Calculated properties

We ran r2SCAN+rVV10 on Rb2MnSnTe4 in Fddd, no. 70 and found that its magnitude of e²qQ/h at the Mn site is 5.01 MHz, its highest NQR transition frequency for Mn is 1.48 MHz, its V_zz(Sn) is -0.88 ×10²¹ V/m², its tin electric field gradient (EFG) asymmetry parameter is 0.42, its V_zz(Te) is 46.7 ×10²¹ V/m² and its tellurium electric field gradient (EFG) asymmetry parameter is 0.39.
We ran r2SCAN+U+rVV10 on KMnCrCl5 in C2/c, no. 15 and found that its magnitude of e²qQ/h at the Mn site is 20.2 MHz, its highest NQR transition frequency for Mn is 5.48 MHz, its V_zz(Cr) is -6.18 ×10²¹ V/m², its chromium electric field gradient (EFG) asymmetry parameter is 0.17, its magnitude of e²qQ/h at the Cr site is 22.4 MHz and its highest NQR transition frequency for Cr is 11.3 MHz.
When BiFe2InO6 in R3 is calculated with r2SCAN+U, the magnitude of e²qQ/h at the In site is 102 MHz and the highest NQR transition frequency for In is 17.0 MHz.
We ran r2SCAN on Ca2Cu3Si in P63/mmc, no. 194 and found that its magnitude of e²qQ/h at the Cu site is 14.2 MHz, its highest NQR transition frequency for Cu is 7.95 MHz, its V_zz(Si) is 1.09 ×10²¹ V/m² and its silicon electric field gradient (EFG) asymmetry parameter is 0.00.
When Ta3V3Pt2 in R32 is calculated with r2SCAN, the magnitude of e²qQ/h at the V site is 1.65 MHz and the highest NQR transition frequency for V is 0.348 MHz.
We ran r2SCAN on TiNb2AlB8 in P6/mmm, no. 191 and found that its magnitude of e²qQ/h at the Nb site is 28.2 MHz, its highest NQR transition frequency for Nb is 4.70 MHz, its V_zz(Al) is 0.85 ×10²¹ V/m², its aluminum electric field gradient (EFG) asymmetry parameter is 0.00, its magnitude of e²qQ/h at the Al site is 3.01 MHz and its highest NQR transition frequency for Al is 0.902 MHz.
We ran r2SCAN on Ba2ZnGa7 in P-4m2 and found that its magnitude of e²qQ/h at the Zn site is 11.8 MHz and its highest NQR transition frequency for Zn is 3.53 MHz.
We ran r2SCAN on Ba2LaTeO6 in C2/m, no. 12 and found that its magnitude of e²qQ/h at the La site is 18.1 MHz, its highest NQR transition frequency for La is 3.69 MHz, its V_zz(Te) is -0.48 ×10²¹ V/m² and its tellurium electric field gradient (EFG) asymmetry parameter is 0.17.
We ran r2SCAN on Ti2Pd3In2 in R-3m, no. 166 and found that its magnitude of e²qQ/h at the In site is 102 MHz and its highest NQR transition frequency for In is 17.0 MHz.
When HfPd6Bi in P4/mmm, no. 123 is calculated with r2SCAN, the magnitude of e²qQ/h at the Bi site is 120 MHz and the highest NQR transition frequency for Bi is 20.0 MHz.
When Ba2GeBiAs in P21/m, no. 11 is calculated with r2SCAN+rVV10, the magnitude of e²qQ/h at the Bi site is 636 MHz, the highest NQR transition frequency for Bi is 96.9 MHz, the V_zz(As) is 16.3 ×10²¹ V/m², the arsenic electric field gradient (EFG) asymmetry parameter is 0.24, the magnitude of e²qQ/h at the As site is 123 MHz and the highest NQR transition frequency for As is 61.9 MHz.
When InGe6Se8 in R-3, no. 148 is calculated with r2SCAN+rVV10, the magnitude of e²qQ/h at the Ge site is 27.7 MHz and the highest NQR transition frequency for Ge is 4.55 MHz.